DFT-r2SCAN predicts that Dy2Ru2O7 (Fd-3m) has an average partial charge on dysprosium by Bader partitioning of 2.23 e, an average partial charge on ruthenium by Bader partitioning of 1.90 e and an average partial charge on oxygen by Bader partitioning of -1.18 e.
r2SCAN+rVV10 gives monoclinic Tl3O2H (C2/m) an average partial charge on thallium by Bader partitioning of 0.62 e, an average partial charge on oxygen by Bader partitioning of -1.18 e and an average partial charge on hydrogen by Bader partitioning of 0.52 e.
r2SCAN+rVV10 predicts that rhombohedral Bi2SrO4 (R-3m) has an average partial charge on strontium by Bader partitioning of 1.65 e, an average partial charge on bismuth by Bader partitioning of 1.75 e and an average partial charge on oxygen by Bader partitioning of -1.28 e.
DFT-r2SCAN predicts that orthorhombic In3Zr13 (Amm2) has an average partial charge on zirconium by Bader partitioning of 0.27 e and an average partial charge on indium by Bader partitioning of -1.19 e.
r2SCAN+rVV10 predicts that Pd2TiTe3 (P21/m) has an average partial charge on palladium by Bader partitioning of -0.35 e, an average partial charge on titanium by Bader partitioning of 1.48 e and an average partial charge on tellurium by Bader partitioning of -0.26 e.
DFT-r2SCAN predicts that tetragonal Al5PdTi4 (P4/mmm) has an average partial charge on titanium by Bader partitioning of 0.77 e, an average partial charge on palladium by Bader partitioning of -1.78 e and an average partial charge on aluminum by Bader partitioning of -0.26 e.
DFT-r2SCAN predicts that cubic InIrTi6 (Pm-3) has an average partial charge on titanium by Bader partitioning of 0.78 e, an average partial charge on iridium by Bader partitioning of -3.01 e and an average partial charge on indium by Bader partitioning of -1.68 e.
DFT-r2SCAN predicts that monoclinic Mg2Ag2AsO6 (C2/m) has an average partial charge on silver by Bader partitioning of 0.77 e, an average partial charge on magnesium by Bader partitioning of 1.75 e, an average partial charge on arsenic by Bader partitioning of 2.81 e and an average partial charge on oxygen by Bader partitioning of -1.31 e.
DFT-r2SCAN predicts that tetragonal AgCu2Y3 (P4/mmm) has an average partial charge on yttrium by Bader partitioning of 1.53 e, an average partial charge on copper by Bader partitioning of -1.55 e and an average partial charge on silver by Bader partitioning of -1.49 e.
r2SCAN+rVV10 gives orthorhombic PbSF (Cmce) an average partial charge on lead by Bader partitioning of 1.38 e, an average partial charge on sulfur by Bader partitioning of -0.57 e and an average partial charge on fluorine by Bader partitioning of -0.81 e.
r2SCAN+rVV10 predicts that triclinic C10H13NOS (P-1) has an average partial charge on carbon by Bader partitioning of 0.15 e, an average partial charge on hydrogen by Bader partitioning of 0.07 e, an average partial charge on oxygen by Bader partitioning of -1.16 e, an average partial charge on nitrogen by Bader partitioning of -1.33 e and an average partial charge on sulfur by Bader partitioning of -0.02 e.
r2SCAN+rVV10 gives tetragonal Sc6Cs4CCl13 (I41/amd) an average partial charge on cesium by Bader partitioning of 0.86 e, an average partial charge on scandium by Bader partitioning of 1.62 e, an average partial charge on carbon by Bader partitioning of -2.57 e and an average partial charge on chlorine by Bader partitioning of -0.82 e.
r2SCAN+U gives rhombohedral CrScSr3O6 (R-3c) an average partial charge on strontium by Bader partitioning of 1.58 e, an average partial charge on scandium by Bader partitioning of 2.00 e, an average partial charge on chromium by Bader partitioning of 1.77 e and an average partial charge on oxygen by Bader partitioning of -1.42 e.
r2SCAN+rVV10 gives monoclinic InBiS2 (P21/m) an average partial charge on bismuth by Bader partitioning of 1.04 e, an average partial charge on indium by Bader partitioning of 0.80 e and an average partial charge on sulfur by Bader partitioning of -0.92 e.
DFT-r2SCAN gives orthorhombic AgLi2BrCl2 (Cmc21) an average partial charge on lithium by Bader partitioning of 0.90 e, an average partial charge on silver by Bader partitioning of 0.55 e, an average partial charge on bromine by Bader partitioning of -0.69 e and an average partial charge on chlorine by Bader partitioning of -0.83 e.
DFT-r2SCAN predicts that tetragonal Y5SiSe4 (I4/m) has an average partial charge on yttrium by Bader partitioning of 1.72 e, an average partial charge on silicon by Bader partitioning of -2.28 e and an average partial charge on selenium by Bader partitioning of -1.58 e.
DFT-r2SCAN gives orthorhombic Ga2Ir (Pnma) an average partial charge on iridium by Bader partitioning of -1.17 e and an average partial charge on gallium by Bader partitioning of 0.58 e.
DFT-r2SCAN predicts that monoclinic Rh2Y2La3 (C2/m) has an average partial charge on lanthanum by Bader partitioning of 0.80 e, an average partial charge on yttrium by Bader partitioning of 1.08 e and an average partial charge on rhodium by Bader partitioning of -2.28 e.
DFT-r2SCAN predicts that trigonal Ag2RbCs3F9 (P-3m1) has an average partial charge on cesium by Bader partitioning of 0.92 e, an average partial charge on rubidium by Bader partitioning of 0.90 e, an average partial charge on silver by Bader partitioning of 1.39 e and an average partial charge on fluorine by Bader partitioning of -0.72 e.
r2SCAN+U gives TlCeW2O8 (C2/c) an average partial charge on thallium by Bader partitioning of 0.85 e, an average partial charge on cerium by Bader partitioning of 2.26 e, an average partial charge on tungsten by Bader partitioning of 3.13 e and an average partial charge on oxygen by Bader partitioning of -1.17 e.
DFT-r2SCAN predicts that tetragonal ZnNiCo2C (P4/mmm) has an average partial charge on cobalt by Bader partitioning of 0.35 e, an average partial charge on nickel by Bader partitioning of 0.18 e, an average partial charge on zinc by Bader partitioning of 0.30 e and an average partial charge on carbon by Bader partitioning of -1.17 e.
r2SCAN+rVV10 gives BaPd2Bi2 (I4/mmm) an average partial charge on barium by Bader partitioning of 1.30 e, an average partial charge on palladium by Bader partitioning of -0.55 e and an average partial charge on bismuth by Bader partitioning of -0.10 e.
DFT-r2SCAN gives rhombohedral Ba3Tl4O9 (R3) an average partial charge on thallium by Bader partitioning of 1.53 e, an average partial charge on barium by Bader partitioning of 1.58 e and an average partial charge on oxygen by Bader partitioning of -1.21 e.
r2SCAN+rVV10 predicts that CsKPtBi2 (Pmma) has an average partial charge on cesium by Bader partitioning of 0.71 e, an average partial charge on potassium by Bader partitioning of 0.74 e, an average partial charge on platinum by Bader partitioning of -0.86 e and an average partial charge on bismuth by Bader partitioning of -0.30 e.
r2SCAN+U+rVV10 predicts that triclinic VSn2KF8 (P-1) has an average partial charge on potassium by Bader partitioning of 0.90 e, an average partial charge on tin by Bader partitioning of 1.61 e, an average partial charge on vanadium by Bader partitioning of 2.11 e and an average partial charge on fluorine by Bader partitioning of -0.78 e.
DFT-r2SCAN predicts that NiAlSn (F-43m) has an average partial charge on nickel by Bader partitioning of -1.60 e, an average partial charge on aluminum by Bader partitioning of 1.62 e and an average partial charge on tin by Bader partitioning of -0.02 e.
DFT-r2SCAN predicts that orthorhombic NiCu2Te4 (Imma) has an average partial charge on copper by Bader partitioning of 0.20 e, an average partial charge on nickel by Bader partitioning of 0.16 e and an average partial charge on tellurium by Bader partitioning of -0.14 e.
DFT-r2SCAN predicts that Zr2TiNi3PdAs4 (Pm) has an average partial charge on zirconium by Bader partitioning of 1.62 e, an average partial charge on titanium by Bader partitioning of 1.43 e, an average partial charge on nickel by Bader partitioning of -0.17 e, an average partial charge on palladium by Bader partitioning of -0.48 e and an average partial charge on arsenic by Bader partitioning of -0.92 e.
DFT-r2SCAN predicts that CrSbS2 (R-3m) has an average partial charge on chromium by Bader partitioning of 1.41 e, an average partial charge on antimony by Bader partitioning of 0.47 e and an average partial charge on sulfur by Bader partitioning of -0.94 e.
DFT-r2SCAN predicts that trigonal CeCaLi6O6 (P-31c) has an average partial charge on lithium by Bader partitioning of 0.88 e, an average partial charge on calcium by Bader partitioning of 1.52 e, an average partial charge on cerium by Bader partitioning of 2.25 e and an average partial charge on oxygen by Bader partitioning of -1.51 e.
DFT-r2SCAN predicts that Hg3(AsO4)Br (P213) has an average partial charge on mercury by Bader partitioning of 0.79 e, an average partial charge on arsenic by Bader partitioning of 2.78 e, an average partial charge on oxygen by Bader partitioning of -1.16 e and an average partial charge on bromine by Bader partitioning of -0.50 e.
DFT-r2SCAN gives tetragonal PtPd3Sr2As4 (P-4m2) an average partial charge on strontium by Bader partitioning of 1.44 e, an average partial charge on palladium by Bader partitioning of -0.38 e, an average partial charge on platinum by Bader partitioning of -0.66 e and an average partial charge on arsenic by Bader partitioning of -0.27 e.